Computed values

GaVO4 [I-4], at 2 GPa by DFT-PBEsol → lowest zone-center optical phonon frequency (negative if imaginary) 114.7 cm^-1
BaCuO2SeSr [I4/mmm], +1.5% (001) biaxial strain, out-of-plane dimension fixed by DFT-PBEsol → lowest zone-center optical phonon frequency (negative if imaginary) 77.42 cm^-1
F6LiRb2Sc [Fm-3m] by N12 → lowest zone-center optical phonon frequency (negative if imaginary) 96.80 cm^-1, ε∞ (isotropic average) 2.228, orientationally averaged refractive index in the long-wavelength limit 1.493, optical birefringence (extraordinary minus ordinary) 0.000
AlBa2O6Ta [Fm-3m] by DFT-PBEsol → lowest zone-center optical phonon frequency (negative if imaginary) 135.1 cm^-1, ε∞ (isotropic average) 4.704, orientationally averaged refractive index in the long-wavelength limit 2.169, optical birefringence (extraordinary minus ordinary) 0.000
Cu2In [Cmcm], +1.5% biaxial strain in the (001) plane by HISS → lowest zone-center optical phonon frequency (negative if imaginary) 70.17 cm^-1
Al3GaW4Zr4 [Amm2] by DFT-PBEsol → lowest zone-center optical phonon frequency (negative if imaginary) -34.36 cm^-1
cristobalite-type AsBO4 [I-4], +2.4% (110) biaxial strain, out-of-plane dimension fixed by DFT-PBEsol → lowest zone-center optical phonon frequency (negative if imaginary) 186.4 cm^-1
Cs2Ge2O3 [R-3m] by DFT (LDA) → lowest zone-center optical phonon frequency (negative if imaginary) -45.69 cm^-1
Ge2S2SeTe [P3m1] by DFT (LDA) → lowest zone-center optical phonon frequency (negative if imaginary) 13.49 cm^-1
Mg2Rh3Sc2 [R-3m] by PET-MAD-S 1.6 (machine-learned potential) → lowest zone-center optical phonon frequency (negative if imaginary) 94.59 cm^-1
O6Ru2Sr [P-31m], +1.6% isotropic strain within the (10-10) plane by rVV10 → lowest zone-center optical phonon frequency (negative if imaginary) 107.8 cm^-1
Mg3Se5Zn2 [I-4m2] by r2SCAN+D3(BJ) → lowest zone-center optical phonon frequency (negative if imaginary) 50.18 cm^-1, ε∞ (isotropic average) 4.994, orientationally averaged refractive index in the long-wavelength limit 2.235, optical birefringence (extraordinary minus ordinary) -0.041
Al2NTi6 [Fm-3m] by DFT-PBEsol → lowest zone-center optical phonon frequency (negative if imaginary) 151.2 cm^-1
BaSe3 [Pc] by DFT-r2SCAN (remark: doubtful: it relaxed to a cell whose proportions differ from the given one's by over 8%) → lowest zone-center optical phonon frequency (negative if imaginary) 36.57 cm^-1, ε∞ (isotropic average) 6.337, orientationally averaged refractive index in the long-wavelength limit 2.517
Se2Sn [R-3m] by r2SCAN+rVV10 → lowest zone-center optical phonon frequency (negative if imaginary) 110.5 cm^-1
InGaAl2P2Sb2 [P2] by DFT-HSE06 → lowest zone-center optical phonon frequency (negative if imaginary) 62.13 cm^-1